Calculations on the (001) surface plane of monoclinic BaV2F12 (C2) (outermost layer F, subsurface F and F, from the bulk band edges) with HSE06 yield an ionization potential (IP) of 11.55 eV.

With r²SCAN, we obtain for the (110) surface plane of orthorhombic BaSi2O5 (outermost layer O, subsurface O and SiO) a γ_surf of 1.22 J/m^2.

With HSE06, we obtain for Ca on Al's site next to a vacancy of Al in wurtzite AlN (P63mc) (remark: Ca_Al–v_Al(+2) can rearrange into a lower defect; the host may rearrange around Ca_Al–v_Al(+2); Ca_Al–v_Al can rearrange into a lower defect) a net magnetic moment of the defect with charge +2 of 2 μ_B.

With r²SCAN, we obtain for H_i–V_Si in zircon-type ZrSiO4 (remark: the host may rearrange around v_Si–H_i(0)) an E(0/3-) - E_VBM of 1.67 eV.

With r²SCAN, we obtain for a random solid solution of Zn0.622Sn0.378S (F-43m) (remark: The cell didn't keep the structure that is given, since its atoms moved up to 2.1 Å from their sites, the atoms of one kind of site moved 0.29 Å together and it was strained by 4%, so its values are those of a distorted form) a formation energy of -0.65 eV/atom.

With r²SCAN, we obtain for Sn_C–As_C in diamond (C) (remark: As_C–Sn_C(+1) may not be converged; As_C–Sn_C(0) may not be converged) an E(+/0) - E_VBM of 3.89 eV.

Calculations on the (100) surface plane of orthorhombic SrCaPt (Pnma) (outermost layer Sr, subsurface Ca) with r²SCAN yield a workfunction of 2.69 eV.

With r²SCAN, we obtain for the (001) surface of 6-MnP4 (P-1) (ending in P over P and Mn) a surface relaxation Δz of the outer P atoms (relative to the slab center, outward positive) of -0.04 Å.

Calculations on a N_S center in hexagonal Cs2Ni3S4 (P6_3/mmc) (Wyckoff 4e, x = 0, y = 0, z = 0.15) with r2SCAN+rVV10 with HSE06 band edges yield an unpaired-spin count for q = +1 of 0.00, an unpaired-spin count for q = 0 of 1 and an unpaired-spin count for q = -1 of 0.00.

With r2SCAN with HSE06 band edges, we obtain for a Mg_i center in cubic Mg6SnO8 (Fm-3m) (remark: further charges may be stable; The perfect crystal gains by a distortion that a defect or a carrier set off in another calculation, so it is probably unstable at 0 K, and these numbers are for the undistorted form) an E(2+/+) - E_VBM of 5.45 eV and an E_CBM - E(2+/+) of 0.12 eV.

With r2SCAN with HSE06 band edges, we obtain for a P_Si center in tetragonal CaMg3SiN4 (I4_1/a) (under the most favorable growth conditions for the defect) a formation energy (E_F = E_g/2) of -0.25 eV.

With r2SCAN+rVV10 with HSE06 band edges, we obtain for a V_As center in monoclinic As2SeS2 (P2_1/c) (4e (0.29, 0.67, 0.98), under optimal growth conditions for forming this defect) a formation energy (E_F = E_g/2) of 1.30 eV.

With HSE06, we obtain for a vacancy of Hf next to a vacancy of O in HfZrO4 (Pc) (an ordered alloy) (remark: v_Hf–v_O(-6) may not be converged; v_Hf can rearrange into a lower defect) a binding energy E_b for Fermi energy at the conduction band edge (positive means attraction) of -0.42 eV.

Calculations on diffusion of interstitial nickel in TiO2 (anatase, doubly positive, unpaired electrons: 2) with RPA+ on HSE06's orbitals (remark: this method missed its lab check) yield a 3D migration barrier of 0.69 eV.

Calculations on the (110) surface plane of cubic Bi12SnO20 (I23) (outermost layer a half-occupied layer of Bi, subsurface 3 O, from the bulk band edges) with HSE06 yield an ionization potential (IP) of 6.15 eV.

With r2SCAN+rVV10 with HSE06 band edges, we obtain for interstitial Sb in stibioclaudetite (SbAsO3) (P21/c) (in the growth that favours it most) an energy of formation for net charge -3 with the electron chemical potential at the VBM of 14.97 eV.